First-principles data

## Nb2MoN3 (Cmcm), neutral C interstitial, 36-atom cell
r²SCAN+SOC results
density of electronic states g(E) within roughly 0.4 eV on either side of the Fermi level: 0.289 states/eV per atom

## Ti2MnB6 (R-3m)
r²SCAN+rVV10 results
density of electronic states g(E) within roughly 0.4 eV on either side of the Fermi level: 0.319 states/eV per atom
spin polarisation of the electronic states near the Fermi level: 57.86 %
largest local spin magnetic moment μ_spin: 2.917 μ_B

## Al₂Au₂Th (P4/nmm, tetragonal)
r²SCAN+D3(BJ)-ATM results
density of electronic states g(E) within roughly 0.4 eV on either side of the Fermi level: 0.392 states/eV per atom

## Ru5Ir (R32), neutral Ir vacancy, 24-atom cell
rev-vdW-DF2 results
density of electronic states g(E) within roughly 0.4 eV on either side of the Fermi level: 0.925 states/eV per atom

## HfZr2N3 (P-3m1)
TPSS results
density of electronic states g(E) within roughly 0.4 eV on either side of the Fermi level: 0.305 states/eV per atom

## Al₂RhIrRu₂Ti₂ (I4mm, tetragonal), Ni replacing Ir, 1 in 4
r²SCAN+rVV10 results
density of electronic states g(E) within roughly 0.4 eV on either side of the Fermi level: 0.304 states/eV per atom

## NbSSe, P substituting for Se in a sheet, 8.33% P
DFT (r2SCAN) results
remark: doubtful: the cells may differ in a second way, such as a distortion that only some of them made, so their differences needn't come from the stated change
density of electronic states g(E) within roughly 0.4 eV on either side of the Fermi level: 0.618 states/eV per atom

## Si₅C (I4̄m2, tetragonal), neutral C vacancy defect, 30-atom cell
GFN1-xTB (tight binding) results
density of electronic states g(E) within roughly 0.4 eV on either side of the Fermi level: 0.179 states/eV per atom

## RhRu₁₁ (Amm2, orthorhombic)
DFT (PBEsol) results
density of electronic states g(E) within roughly 0.4 eV on either side of the Fermi level: 0.803 states/eV per atom

## W2MoSi6 (Fmmm), neutral W vacancy, 27-atom cell
DFT (PBEsol) results
density of electronic states g(E) within roughly 0.4 eV on either side of the Fermi level: 0.162 states/eV per atom

## V₈MoNbSi₆ (I4̄2m, tetragonal)
DFT (r2SCAN) results
density of electronic states g(E) within roughly 0.4 eV on either side of the Fermi level: 0.665 states/eV per atom
formation energy referenced to the I4/mcm phases of NbV₄Si₃ and MoV₄Si₃: -4.865 meV per atom

## NbTa₂C₃ (I4/mmm, tetragonal), N replacing C (next to 4 Nb and 2 Ta), 1 in 15
DFT (PBE) results
density of electronic states g(E) within roughly 0.4 eV on either side of the Fermi level: 0.336 states/eV per atom

## Nb₂Hf₄CN₅ (P3m1, trigonal)
DFT (PBE) results
density of electronic states g(E) within roughly 0.4 eV on either side of the Fermi level: 0.295 states/eV per atom

## hcp Ag, neutral Ag self-interstitial, under -0.75% of biaxial strain in the (0001) plane, 36-atom cell
DFT (PBE) results
remark: doubtful
density of electronic states g(E) within roughly 0.4 eV on either side of the Fermi level: 0.298 states/eV per atom

## InHgPt (P3m1, trigonal), Cd replacing In (site 3 of 3), 1 in 12
DFT (r2SCAN) results
density of electronic states g(E) within roughly 0.4 eV on either side of the Fermi level: 0.364 states/eV per atom

## PtSeTe (P3m1, trigonal)
DFT (r2SCAN) results
density of electronic states g(E) within roughly 0.4 eV on either side of the Fermi level: 0.286 states/eV per atom

## PdMnGe (P6̄2m, hexagonal)
WC results
density of electronic states g(E) within roughly 0.4 eV on either side of the Fermi level: 0.412 states/eV per atom
spin polarisation of the electronic states near the Fermi level: -43.15 %
largest local spin magnetic moment μ_spin: 3.422 μ_B

## MoNbO4 (P-421m)
DFT-LDA results
density of electronic states g(E) within roughly 0.4 eV on either side of the Fermi level: 0.408 states/eV per atom

## Ga₄As₃Bi (Pmm2, orthorhombic), Si replacing As (site 1 of 2), 16.7% Si
DFT (r2SCAN) results
density of electronic states g(E) within roughly 0.4 eV on either side of the Fermi level: 0.141 states/eV per atom

## ZrHf₄C₅ (C2/m, monoclinic), neutral Hf vacancy defect (site 2 of 2), 30-atom cell
DFT (PBEsol) results
density of electronic states g(E) within roughly 0.4 eV on either side of the Fermi level: 0.289 states/eV per atom

## orthorhombic PdS2 (Pbca), neutral S-on-Pd antisite, 24-atom cell
rev-vdW-DF2 results
density of electronic states g(E) within roughly 0.4 eV on either side of the Fermi level: 0.174 states/eV per atom

## Li3Al2 (R-3m)
DFT (PBEsol) results
density of electronic states g(E) within roughly 0.4 eV on either side of the Fermi level: 0.194 states/eV per atom

## fcc Ti
DFT (PBEsol) results
density of electronic states g(E) within roughly 0.4 eV on either side of the Fermi level: 1.628 states/eV per atom

## AlTaTiC (P3̄m1, trigonal)
LAK results
density of electronic states g(E) within roughly 0.4 eV on either side of the Fermi level: 0.279 states/eV per atom